Simulation summary

formula & symmetry & case & theory & remark & result \\
\hline
MoF$_5$/Mo(110) & - & - & detailed balance with unit sticking on r2SCAN+rVV10//rev-vdW-DF2 & the same calculation in rev-vdW-DF2 missed its lab check on binding energies; some starts fell apart, so it may be short-lived & log10 k$_{des}$ (s⁻¹) at 200 °C -28.8; log10 k$_{des}$ (s⁻¹) at 300 °C -20.6; log10 k$_{des}$ (s⁻¹) at 400 °C -14.8 \\
diamond-cubic Ge & Fd-3m & S on Ge's site next to a vacancy of Ge, at the measured lattice, charge -2, atom: Ge with 1 S at 2.41 Å and 3 Ge at 2.45 to 2.48 Å, 2.4 Å from the defect & PBEsol ΔSCF on r2SCAN geometries & such values missed their lab check; one k-point can split like atoms by about 0.3 eV; less sure, as charge may have moved towards the hole & Ge 2p core-level shift relative to the perfect crystal 0.18 eV \\
wurtzite AlN & P63mc & interstitial H, charge +1 & HSE06 & rough, as an atom is too loosely held to be harmonic & smallest eigenvalue of the on-site force-constant matrix of H 0.9 eV/Å²; middle eigenvalue of the on-site force-constant matrix of H 0.9 eV/Å²; H self-force constant along the stiffest principal axis 47.3 eV/Å² \\
Al$_2$O$_3$(0001) (α phase, clean surface) & - & surface O atom (bonded to H and 3 Al; 0.1 Å below the adsorbate-free surface's top heavy atom) beside reacted H2S (split into SH (on Al) and H (on O)), coverage = 0.73/nm2 & PBEsol ΔSCF on r2SCAN+rVV10 geometries & its lab check passed, but had no case like this; other products may be lower & O 1s core-level binding energy (CLBE, from the surface's pre-adsorption vacuum level, aligned to one measured peak) 537.81 eV; oxygen 1s core-electron binding energy shift (ΔCEBE) from the same level in the substrate 2.35 eV \\
TaF$_3$ on the Al-terminated (110) surface of Al$_3$Ta & - & - & detailed balance with unit sticking on RPBE//rev-vdW-DF2 & the same calculation in rev-vdW-DF2 missed its lab check on binding energies & log10 k$_{des}$ (s⁻¹) at 200 °C -7.2; log10 k$_{des}$ (s⁻¹) at 300 °C -2.9; log10 k$_{des}$ (s⁻¹) at 400 °C 0.1 \\
non-crystalline In–Ga–Zn oxide with [In]:[Ga]:[Zn] = 1:2:1 & - & metal atom (of those within 4 Å) whose 1s level changes most at interstitial H (charge +1) & r2SCAN ΔSCF & not checked against measurements; a learned potential made the glass; some sites include a lasting rearrangement of the glass & 1σ spread of the Ga 2p core-level binding-energy shift over 5 sites where that atom is Ga 0.42 eV; 1σ spread of the In 3d core-level binding-energy shift over 5 sites where that atom is In 0.16 eV; 1σ spread of the Zn 2p core-level binding-energy shift over 5 sites where that atom is Zn 0.07 eV \\
normal-density amorphous SiO$_2$ generated by bond switching & - & one Ne atom, lowest-energy interstitial site of one cell, centre 2.83 Å from the nearest pristine host atom, shortest contact with the host Ne···O 2.85 Å & rev-vdW-DF2 on r2SCAN+rVV10 geometries & not checked against measurements; the glass is a bond-switching model & incorporation energy E$_{inc}$ (free-gas reference, negative means bound) -0.09 eV \\
pseudomorphic Al0.5Ga0.5N on GaN(0001) & - & Al atom (bonded to 4 N at 1.89 to 1.91 Å; 6.0 Å into the Al0.5Ga0.5N from the interface at the N face (000-1) of GaN) in a stack & r2SCAN ΔSCF on HSE06 geometries & atoms' shifts narrowly missed their lab check; one small model of the interface; the alloy is an ordered stand-in; the frozen core made Al's shifts 12% off in test molecules & aluminum 2p binding energy minus its average over the interior of the Al$_{0.5}$Ga$_{0.5}$N -0.01 eV \\
short-circuited TiN(111)/Hf$_{0.5}$Zr$_{0.5}$O$_2$(001)/TiN(111) capacitor with a polar Pca2_1 film and Ti-terminated electrodes & - & 8 cation planes thick, ordered alloy, rock-salt TiN strained to fit the film, abrupt single-domain model, polarization counted from cubic fluorite, with 1/2 O removed for each outermost cation at its top interface, polarized toward the top interface & PBEsol on r2SCAN+rVV10 geometries & the same calculation in HSE06 missed its lab check; the film became distorted at an interface & n-type Schottky barrier with polarisation pointing away from the interface 0.71 eV; Schottky barrier for electrons Φ$_{Bn}$ (P toward the contact) 0.53 eV; E$_F$ − E$_V$ at the interface that the polarisation points away from 3.31 eV; φ$_{Bp}$ at the interface where P points from the film into the electrode 3.49 eV \\
4H-carborundum & - & point defect Ca$_{Si}$, 4H, Si(k) site, q = -2, defect concentration 1×10²⁰ cm⁻³, free-carrier scattering neglected, directionally averaged & PBEsol (partly with r2SCAN force constants) + T-matrix and Boltzmann transport & the same calculation in r2SCAN missed its lab check on dopants that give free carriers; the defect's scattering is probably a little low; from a small supercell, whose images affect the defect strongly & lattice thermal conductivity suppression (1 − κ$_L$/κ$_L$,0) at 300 K 59 %; defect-induced thermal resistivity at 300 K 3.4 m K/kW \\
(100) HfF$_4$ with one additional HfF$_4$ unit & - & reaction Hf(CH3)2* + F* + Al(CH3)3(g) → Hf(CH3)3* + AlF(CH3)2(g) at the added Hf atom (originally bonded to 6 F), cell area 1.52 nm² & r2SCAN+rVV10 & not checked against measurements & reaction energy of ligand uptake 0.56 eV \\
wurtzite-type Al$_{0.67}$Sc$_{0.33}$N with boron substituted on 8.33% of the cation sites & - & no applied stress, one SQS realization with cell contents Al$_{28}$Sc$_{16}$B$_4$N$_{48}$, uniformly poled (one domain) & LDA & not checked against measurements & piezoelectric tensor element e33 2.56 C/m2; piezoelectric tensor element e31 -0.91 C/m2; piezoelectric tensor element e15 -0.26 C/m2; clamped-film piezoelectric coefficient e$_{31}$,f -2.80 C/m2 \\
Ir(CH2CHCHCH2)Cp adsorbed on Ir(211) & - & - & detailed balance with unit sticking on RPBE//rev-vdW-DF2 & the same calculation in rev-vdW-DF2 missed its lab check on binding energies & log10 k$_{des}$ (s⁻¹) at 200 °C -0.8; log10 k$_{des}$ (s⁻¹) at 300 °C 2.6; log10 k$_{des}$ (s⁻¹) at 400 °C 5.0 \\
amorphous Al2O3 on amorphous InGaZnO4 & - & Ga atom (bonded to 4 O at 1.77 to 1.93 Å; 5.9 Å from the defect's centre; 2.2 Å into the amorphous InGaZnO4 from the interface) at C on O's site with added H (charge +3; 0.3 Å into the amorphous InGaZnO4 from the interface) in a stack & HSE06 & one small model of the interface; includes a wider rearrangement of the stack; atoms move off their sites; a lower structure may be missing & IAO-derived net atomic charge q(Ga) in the ground state 0.99 e \\
reaction Ti(CH3)* + H* → Ti* + CH4* on Si-terminated TiSi(210) (axes b < c < a) & - & - & harmonic transition-state theory on r2SCAN+rVV10//rev-vdW-DF2 & the same calculation in rev-vdW-DF2 missed its lab check on barriers; the saddle is only one stage's, and another may be higher; DFT didn't follow the whole path & lg(k$_f$/s⁻¹) at 200 °C, site-normalised, unit coverages 6.5; lg(k$_f$/s⁻¹) at 300 °C, site-normalised, unit coverages 7.8; lg(k$_f$/s⁻¹) at 400 °C, site-normalised, unit coverages 8.6; log10 k$_b$ (s⁻¹ per site, unit coverages) at 300 °C 9.7 \\
restructured clean β-Ga$_2$O$_3$(010) after O-to-Cl exchange of 5.1 O nm⁻² at 2 Cl per O removed & - & cell area 1.37 nm² & r2SCAN+rVV10 & a rebuilt layer, which a real surface needn't reach & average Bader charge on added Cl atoms coordinated to 1 Ga -0.58 e; average Cl–Ga distance for added Cl with 1 bonded Ga neighbours 2.148 Å \\
Cl-terminated Si(001)-(2×1) & - & reaction SiH4(g) + Cl* → SiH3* + HCl(g) (exchange with a surface group; the two bonds swap partners) at a surface Si atom, surface supercell of 2.36 nm² & r2SCAN+rVV10 & other bonds change too & Si–Si distance for the bond formed in the reaction, in the product 2.35 Å \\
non-crystalline In–Ga–Zn oxide with [In]:[Ga]:[Zn] = 5:1:6 & - & In atom (neighbours O at 2.05, 2.09 and 2.22 Å; nearest metal Zn at 3.09 Å; 2.04 Å from the defect) with the most spin in its sphere at an O vacancy (charge +1; the missing O was bonded to 1 In and 3 Zn; nearest metals In at 2.0 Å, Zn at 2.4 Å, Zn at 2.5 Å, Zn at 2.7 Å and Zn at 3.7 Å) & r2SCAN & not checked against measurements; a learned potential made the glass; this method's Ga and In couplings were 30 to 70% too small in two measured radicals; the isotropic part lacks core polarization; this form is never the stable one in HSE06 & isotropic hyperfine constant A$_{iso}$ of ¹¹⁵In 4551 MHz; ¹¹⁵In hyperfine coupling tensor principal component (smallest in magnitude) 4442 MHz; ¹¹⁵In A-tensor principal value (middle by absolute value) 4446 MHz; ¹¹⁵In hyperfine interaction along the principal axis of strongest coupling 4763 MHz \\
the reaction cyclo[CH(SiCl3)CHCHCHCH]* → (Cp)* + SiCl3* on Ni/Si-terminated NiSi(010) (axes b < a < c) & - & - & harmonic transition-state theory on rev-vdW-DF2 & this method missed its lab check on barriers & log10 of the forward rate coefficient in s⁻¹ at 200 °C -4.7; log10 of the forward rate coefficient in s⁻¹ at 300 °C -1.5; log10 of the forward rate coefficient in s⁻¹ at 400 °C 0.8; log10 k$_b$ (s⁻¹ per site, unit coverages) at 300 °C -5.5; log10 of the reactive uptake coefficient per gas-surface collision at T = 300 °C -1.2 \\
free-standing (011) slab of monoclinic (P21/c) Hf$_{0.5}$Zr$_{0.5}$O$_2$ with 8 cation layers & - & alternating Hf and Zr planes, 3 H$_2$O adsorbed per 38 Å² cell on each surface & r2SCAN+rVV10 & not checked against measurements; sensitive to the arrangement of H & average net cation charge from Bader analysis in cation layer 7, counted from the termination with the higher vacuum level 2.66 e; average net cation charge from Bader analysis in cation layer 8, counted from the termination with the higher vacuum level 2.69 e \\
gas-phase reaction MoOF4 + HOSiH2OSiH2OH → Mo(OSiH2OSiH2OH)(OH)F4 & - & path: proton relay through the neighboring OH; second reactant: a molecular model of a pair of neighbouring silanols; surface modeled: silica & transition-state theory with Eckart tunneling on PW6B95-D3(BJ)//ωB97X-D3(BJ) & not checked against measurements; the direct proton transfer may be lower & log₁₀[k$_∞$(100 °C)/(cm³ molec⁻¹ s⁻¹)] -23.6; log₁₀[k$_∞$(200 °C)/(cm³ molec⁻¹ s⁻¹)] -22.1; log₁₀[k$_∞$(300 °C)/(cm³ molec⁻¹ s⁻¹)] -21.1; log₁₀[k$_∞$(400 °C)/(cm³ molec⁻¹ s⁻¹)] -20.4 \\
m-zirconium(IV) oxide & - & nearest-neighbor F$_{O}$–Ge$_{Zr}$ pair, q = +1, 3-fold coordinated O site, host O–Zr bond lengths 2.05–2.16 Å & r2SCAN & - & mean Bader charge per atom for 2 O atoms lying 2.0 Å from the defect center -1.29 e; Bader atomic charge at a single O site (distance to defect centre: 2.2 Å) -1.33 e; Bader atomic charge at a single O site (distance to defect centre: 2.4 Å) -1.32 e; Bader atomic charge at a single O site (distance to defect centre: 2.5 Å) -1.29 e; Bader atomic charge at a single Zr site (distance to defect centre: 3.0 Å) 2.68 e; Bader atomic charge at a single O site (distance to defect centre: 3.1 Å) -1.36 e \\
In-Zn-O in the amorphous phase (In:Zn at. ratio 1:2) & - & Zn atom (bonded to 4 O; 3.88 Å from the defect) at an O vacancy (charge +2; the missing O was bonded to 3 In and 2 Zn; nearest metals Zn at 2.2 Å, In at 2.4 Å, In at 2.4 Å, Zn at 2.4 Å and In at 2.6 Å) & r2SCAN & not checked against measurements; a learned potential made the glass; without the cell's charged background, about 0.2 eV higher per unit of positive charge; with the core hole its sign may differ & initial-state Zn 1s core-level binding energy shift relative to the Zn average in the defect-free film 0.58 eV; change in the atom's initial-state Zn 1s binding energy on introducing the defect 0.06 eV \\
Ni3Si & Pm-3m & H trapped at a vacancy of Ni, H next to 5 Ni & RPBE on rescaled r2SCAN geometries & not checked against measurements & binding energy of interstitial hydrogen to the vacancy excluding ZPE (positive for attraction) 0.40 eV; E$_b$(H–vacancy) for interstitial H (positive = bound, incl. r²SCAN ZPE) 0.41 eV \\
interstitial molecular N$_2$ in amorphous indium zinc oxide (In:Zn = 1:5) & - & void-adjacent site where it sits as molecular N$_2$ in charge state 0, one N bonded to Zn at 2.48 Å and the other to no metal, E$_F$ at the CBM, relative to N$_2$ gas & HSE06 (relaxed in HSE06) & a learned potential made the glass; not checked against measurements; without dispersion; one site in one model & E^f (q = 0) 2.28 eV \\
unsupported (101) slab of rutile SnO$_2$ (space group P42/mnm) containing 6 cation layers & - & 1 O_ads (peroxide)/27 Å² on each face & r2SCAN+rVV10 & not checked against measurements; the k-mesh can miss a band edge & E$_{ea}$ relative to the bulk conduction-band edge (mean of both sides) 6.88 eV \\
copper grain-boundary diffusion along the CSL Σ5 (310)[001] symmetric tilt boundary in face-centred cubic gold & - & - & PBEsol & the same calculation in r2SCAN missed its lab check & [001] diffusion activation energy, migration plus any defect formation 0.80 eV \\
beta-trisilicon tetranitride & - & point defect Er$_{Si}$, q = -1 & r2SCAN & - & smallest eigenvalue of the on-site force-constant matrix of Er 22.4 eV/Å²; middle eigenvalue of the on-site force-constant matrix of Er 27.3 eV/Å²; Er self-force constant along the stiffest principal axis 33.7 eV/Å² \\
the reaction CH2C(CH2)CH2O* → tmm* + O* on Ru(0001) & - & tmm: trimethylenemethane & optB88-vdW//rev-vdW-DF2 & the same calculation in rev-vdW-DF2 missed its lab check & activation barrier relative to the adsorbed reactant 0.65 eV \\
PtO adsorbed on Pt(111) & - & - & RPBE//rev-vdW-DF2 & the same calculation in rev-vdW-DF2 missed its lab check & E$_{ads}$ (negative if bound) -3.22 eV; formation energy relative to Pt(s), H$_2$O(g) and H$_2$(g) 2.13 eV \\
gas-phase reaction MoF3Cl2 → MoF2Cl2 + F & - & - & ωB97M(2)//PBE0-D3(BJ) & - & enthalpy of bond dissociation at 298 K 364.1 kJ mol⁻¹ \\
process NiHBr(g) + e⁻ → NiBr(g) + H⁺(g) + 2e⁻ & - & - & ωB97M-V//ωB97X-D3(BJ) & not checked against measurements & thermochemical threshold E$_{th}$(0 K) 15.71 eV \\